r²SCAN gives MgAg2SbS4 in I-42m (on the lattice of MgCu2SbS4) a density of states within about 0.2 eV of the Fermi level of 0.332 states/eV per atom.
r²SCAN+SOC predicts that MgTi2 in Cmcm, No. 63 has a density of states within about 0.2 eV of the Fermi level of 1.033 states/eV per atom.
DFT-LDA predicts that Cr4N in Cmmm (at 7.5 GPa) has a density of states within about 0.2 eV of the Fermi level of 1.081 states/eV per atom.
HSE12s gives Ge2HfRu2 in I4/mmm, No. 139 a density of states within about 0.2 eV of the Fermi level of 0.247 states/eV per atom.
r²SCAN+D3(BJ) gives CGe3Si2 in I-4m2, No. 119 (under an applied pressure of 10 GPa) a density of states within about 0.2 eV of the Fermi level of 0.023 states/eV per atom.
r²SCAN gives Cu2IrZn3Zr3 in P-62m, No. 189 a density of states within about 0.2 eV of the Fermi level of 0.700 states/eV per atom.
DFT-LDA gives L12 Pt3Zr in Pm-3m, No. 221 a density of states within about 0.2 eV of the Fermi level of 0.162 states/eV per atom and a mean Fermi velocity of 3.883 10⁵ m/s.
r²SCAN-L predicts that Al3Cu2Y in P6/mmm, No. 191 (shear strain of +4.5% between the [0001] and [11-20] directions) has a density of states within about 0.2 eV of the Fermi level of 0.254 states/eV per atom, an energy relative to the unstrained cell of 8.443 meV/atom and a shear stress of 3.653 GPa.